When MgHg4STe4(010) (space group Imm2) (film 9.1 angstroms in thickness) is calculated with HSE06, the electron affinity is 3.90 eV.